Computed values

formula  case  theory  remark  result
the reaction H2* → 2 H* on Ru(0001) precovered with 3.9 C2H5 per nm²  1.02 nm² cell  harmonic transition-state theory on r2SCAN+rVV10//rev-vdW-DF2  the same calculation in rev-vdW-DF2 missed its lab check on clean surfaces' barriers; an adsorbed state may be short-lived  log10 of the forward rate constant in s⁻¹ at 200 °C 11.4; log10 of the forward rate constant in s⁻¹ at 300 °C 11.8; log10 of the forward rate constant in s⁻¹ at 400 °C 12.0
bromine transfer from adsorbed SiBrN(CH3)2 to the Si-terminated (10-11) surface of hexagonal MoSi2 to form adsorbed SiN(CH3)2  -  harmonic transition-state theory on optB88-vdW//rev-vdW-DF2  the same calculation in rev-vdW-DF2 missed its lab check on barriers  log10 of the forward rate constant in s⁻¹ at 200 °C 8.0; log10 of the forward rate constant in s⁻¹ at 300 °C 8.9; log10 of the forward rate constant in s⁻¹ at 400 °C 9.6
the reaction AlH3Cl* → AlH3* + Cl* on Al-terminated Al3Ti(110)  -  harmonic transition-state theory on optB88-vdW//rev-vdW-DF2  the same calculation in rev-vdW-DF2 missed its lab check on barriers  log10 of the forward rate constant in s⁻¹ at 200 °C 9.2; log10 of the forward rate constant in s⁻¹ at 300 °C 9.9; log10 of the forward rate constant in s⁻¹ at 400 °C 10.3; 300 °C reverse rate constant per site at unit coverages, log10(k/s⁻¹) 10.9
reaction Mo(PhMe)2* → Mo(PhMe)* + PhMe* on Mo(110)  -  harmonic transition-state theory on r2SCAN+rVV10//rev-vdW-DF2  the same calculation in rev-vdW-DF2 missed its lab check on barriers; the path may rise further; only an estimate, as no saddle converged  log10 of the forward rate constant in s⁻¹ at 200 °C 0.1; log10 of the forward rate constant in s⁻¹ at 300 °C 2.1; log10 of the forward rate constant in s⁻¹ at 400 °C 3.5; 300 °C reverse rate constant per site at unit coverages, log10(k/s⁻¹) -28.9; log10 γ at 300 °C, γ = reaction probability per gas-surface collision 0.0